Calculated properties

| Formula | Symmetry | Method | Result |
|---|---|---|---|
| trigonal BaCoIrO₆ | P312, No. 149 | r2SCAN+U | me* (DOS) 3.6 m_0; effective density of states for electrons at T = 300 K 1.7e+20 cm^-3; ΔE to next CB (same spin) 0.05 eV; mh 12 m_0; density-of-states mass md* for holes 18 m_0; effective DOS Nv (T = 300 K) 1.9e+21 cm^-3 |
| Sr3PdGa10O20 | C2/m | DFT-r2SCAN | me* (DOS) 21 m_0; effective density of states for electrons at T = 300 K 2.4e+21 cm^-3; splitting between the lowest and second-lowest conduction bands 0.21 eV; mh 3.9 m_0; density-of-states mass md* for holes 6.4 m_0; effective DOS Nv (T = 300 K) 4e+20 cm^-3 |
| TlYCu2F8 | I422 | DFT-r2SCAN | me* (DOS) 48 m_0; effective density of states for electrons at T = 300 K 8.2e+21 cm^-3; ΔE to next CB (same spin) 0.00 eV; mh 10 m_0; density-of-states mass md* for holes 21 m_0; effective DOS Nv (T = 300 K) 2.5e+21 cm^-3 |
| trigonal PbCrPuO₆ | P3̄1c, No. 163 | DFT-r2SCAN | me* (DOS) 13 m_0; effective density of states for electrons at T = 300 K 1.2e+21 cm^-3; ΔE to next CB (same spin) 0.00 eV; exchange splitting between the conduction band minima of the two spin channels 0.62 eV; mh 3.8 m_0; density-of-states mass md* for holes 5.4 m_0 |